crystal  symmetry  case  theory  remark  result
rutile GeO2  P42/mnm  Rh on Ge's site, charge 0, spin 1/2, about D2h symmetry, nucleus: Rh with 6 O at 1.93 to 1.95 Å, part of the defect and with the most spin  PBEsol on HSE06 geometries  -  spin-up minus spin-down electron count in the atom's Voronoi cell 0.559 electrons
5-atom Nb nanocluster on the hydroxylated α-Al<sub>2</sub>O<sub>3</sub>(0001) surface carrying 15.3 bridging OH per nm²  -  prior to any reaction with the substrate  rev-vdW-DF2  the same calculation in r2SCAN+rVV10 missed its lab check; may include a change of the surface itself; rests on an intact structure that is metastable against reacting with the surface  energy of the heaped or upright form relative to the flat-lying form -2.34 eV
TaB2  P6/mmm  Ca migration by the vacancy mechanism, on Ta's site, paired with a vacancy of Ta  r²SCAN  this method missed its lab check; the ideal crystal is unstable in this method  activation energy of diffusion at a fixed vacancy concentration 6.42 eV
P at the coincidence interface of Ru(0001) with TiN(001)  -  one solute atom per 1.01 nm², matched at 16:11 surface cells, rotated by 4.3°, TiN strained by 3.1% and -0.2%  r²SCAN  not checked against measurements; an idealized interface, with no sites tried inside the TiN  min E<sub>seg</sub> vs. substitutional solute in bulk Ru (E<sub>seg</sub> < 0: segregation favored) -2.04 eV
regular Si-Si bond with an added H atom near the SiO<sub>2</sub>/relaxed Si<sub>0.25</sub>Ge<sub>0.75</sub>(001) interface  -  in the Si<sub>0.25</sub>Ge<sub>0.75</sub>, 0.7 Å away from interface 2  TASK  one site in one model; a metastable level in HSE06; the passivant doesn't stay bonded at the defect; the defect moves or rebonds away from this site; its rebonding leaves an atom further out short of a bond; the same calculation in HSE06 missed its lab check  ε(0/-1) − E<sub>VBM</sub>, Si<sub>0.25</sub>Ge<sub>0.75</sub> 0.31 eV
single adatom of Sb on a one-layer-thick MoSe<sub>2</sub> sheet  -  -  transition-state theory on PBEsol with r²SCAN+rVV10's prefactor  the same calculation in r2SCAN+rVV10 missed its lab check on barriers; a closer site of lower spin may have been missed; only a scale, as the barrier is under 3 kT  single-path hopping rate in the most favorable direction at 25 °C 4.4e+10 s⁻¹; single-path hopping rate in the most favorable direction at 100 °C 7.4e+10 s⁻¹; single-path hopping rate in the most favorable direction at 250 °C 1.3e+11 s⁻¹; single-path hopping rate in the most favorable direction at 400 °C 1.8e+11 s⁻¹
α-cristobalite SiO2(101) with 4.9 single silanols per nm²  -  C atom (bonded to 3 H and C; one of 3 alike) of intact adsorbed Al(OEt)3, coverage 0.61 per nm²  r²SCAN ΔSCF on r²SCAN+rVV10 geometries  its lab check passed, but had no case like this  C 1s BE (vs. E<sub>vac</sub> of the adsorbate-free surface, one-point calibration to experiment) 290.08 eV
p(2×2)-O/Ir(111) (0.25 ML, fcc hollow)  -  surface Ir atom (bonded to 9 Ir, and to S of the adsorbate; 1.0 Å below the adsorbate-free surface's top heavy atom) beside intact adsorbed SF4, adsorbed at an areal density of 0.98/nm²  RPBE ΔSCF on r²SCAN+rVV10 geometries  its lab check passed, but had no case like this; at best metastable, as a reacted form is lower  E<sub>B</sub>(Ir 4f7/2) (E<sub>F</sub> = 0, calibrated to one experimental line) 60.54 eV; iridium 4f7/2 core-electron binding energy shift (ΔCEBE) from the same level in the substrate -0.27 eV
bixbyite diindium trioxide  Ia-3  defect pair of N on the O site and an In vacancy, net charge +1, electron spin 1/2, host In site with 6 bonds to O averaging 2.19 Å, symmetry close to C1  HSE06  this charge is never the stable one  spin population summed over all In atoms 0.03 electrons; spin population summed over all N atoms 0.71 electrons; spin population summed over all O atoms 0.26 electrons
adsorbate-free Rh(111) surface  -  ordered monolayer of the amine C18H39N (R-NH2 → RNH2*, R = octadecyl), coverage 5.36 molecules nm⁻², 1 per surface cell  rev-vdW-DF2  this kind of calculation missed its lab check; such changes were mostly too negative  Φ<sub>coated</sub> − Φ<sub>uncoated</sub> -3.38 eV
amorphous In-Ga-Zn oxide (In:Ga:Zn = 1:1:2)  -  O atom (of a hydroxyl; neighbours Zn at 1.98 Å (which has 5 O), Zn at 2.05 Å (4 O), In at 2.33 Å (6 O); H at 1.002 Å; 1.0 Å from the defect) at interstitial H (charge +1; as a hydroxyl; nearest metals Zn at 2.2 Å, Zn at 2.4 Å, Zn at 2.5 Å, Ga at 2.5 Å and In at 2.7 Å), 1 eV broadening, energy scale calibrated to ZnO's measured peak  r²SCAN with half a core hole  such values missed their lab check; a learned potential made the glass  X-ray absorption onset E<sub>onset</sub> at the O K edge (0.25 Mb criterion) 533.73 eV; O K-edge absorption centroid position in the 528–548 eV window 540.28 eV; X-ray absorption peak energy E<sub>p</sub> (O K edge, 1st of 2 peaks) 536.8 eV; energy of the 2nd of 2 peaks in the O K-edge XANES 540.1 eV
cation-codoped polar orthorhombic ZrO<sub>2</sub> containing Sr (6.25% of cation sites) and W (6.25% of cation sites)  -  stress-free, Zr<sub>28</sub>Sr<sub>2</sub>W<sub>2</sub>O<sub>64</sub> SQS supercell, one configuration  r²SCAN+rVV10  -  mean atomic charge of Sr from Bader analysis 1.59 e; mean atomic charge of Zr from Bader analysis 2.69 e; mean atomic charge of W from Bader analysis 3.13 e; mean atomic charge of O from Bader analysis -1.32 e
diamond cubic Si  Fd-3m  Au on Si's site next to interstitial vanadium (V, which isn't a vacancy), charge +2, spin 1, about C2v symmetry, nucleus: Si with 4 Si at 2.35 to 2.36 Å, 4.8 Å from the atom with the most spin, mean of 2 alike  HSE06  the isotropic part lacks core polarization  weakest principal silicon-29 hyperfine coupling -7.69 MHz; ²⁹Si hyperfine parameter A<sub>2</sub> (principal values ordered by magnitude) -10.2 MHz; ²⁹Si A-tensor eigenvalue of greatest magnitude -11.2 MHz
o-hafnium(IV) oxide  Pca2<sub>1</sub>  Y on the Hf site, charge 0, spin 1/2, about C1 symmetry, nucleus: Hf with 7 O at 2.02 to 2.22 Å, 2.2 Å from the atom with the most spin  HSE06  a lower, rearranged state exists; the defect's images may have set the spin's place; the electron may be partly the host's own  spin-up minus spin-down electron count in the atom's Voronoi cell -0.019 electrons; PAW-sphere s spin population of the atom -0.001 electrons; atomic p spin population ρ<sub>p</sub> (PAW sphere) -0.001 electrons; integrated d spin density inside the atomic PAW sphere -0.018 electrons
near-interface Ga dangling bond with three N back-bonds at SiO<sub>2</sub> on both polar faces of GaN  -  0.7 Å into the GaN from interface 1, the Ga face, (0001), of GaN against SiO2, total charge 0, reaction: Ga• + NH3 → Ga-NH2 + H  HISS + transition-state theory with a kT/h prefactor  one path at one site in one model; the dangling bond's spin starts on another atom; the released atom ends up bonded, not free; only one step of a longer route, starting from an intermediate; not checked against measurements  log10(k<sub>f</sub>/s⁻¹) with zero-point energy correction at 125 °C -3.9; log10(k<sub>f</sub>/s⁻¹) with zero-point energy correction at 400 °C 3.2; base-10 logarithm of the reverse rate constant (s⁻¹) including zero-point energy at 125 °C 9.1; base-10 logarithm of the reverse rate constant (s⁻¹) including zero-point energy at 400 °C 10.9
amorphous Ga-Zn oxide (Ga:Zn = 1:5)  -  Zn atom (bonded to 3 O; to 4 O without the defect; 3.98 Å from the defect) at interstitial H (charge +1; as a hydroxyl; nearest metals Zn at 2.4 Å, Zn at 2.5 Å, Zn at 2.6 Å, Zn at 2.6 Å and Ga at 2.8 Å)  HSE06 on r²SCAN geometries  such values missed their lab check; a learned potential made the glass  ⁶⁷Zn NQCC (C_Q) 49.2 MHz